Simulation summary

At the r2SCAN+rVV10 level, the band of the Si-Cl stretch of Cl bonded to Si (one mode per cell) at the reacting site after the step AsCl3(g) → AsCl2* + Cl* (at the two atoms of one dimer (bare Si and bare Si)) on Cl/Si(001)-(2×1) (fully covered apart from the reacting sites) (2.4 nm² cell) (remark: the product may have lower forms) shows a bond length averaged over the stretching bonds of 2.056 Å and a bond-parallel Cartesian force constant k∥ between the two bonded atoms of 14.9 eV/Å².
According to rev-vdW-DF2, the band of the antisymmetric Si-O stretch of O bonded to two Si (one mode per cell) at the reacting site after the step O-H* + Si(nPr)Cl3 → O-Si(nPr)Cl2* + HCl on alpha-cristobalite SiO2 (101) surface carrying 4.9 × 10¹⁴ single silanols/cm² (1.6 nm² cell) (remark: the product may have lower forms) has a bond length averaged over the stretching bonds of 1.635 Å.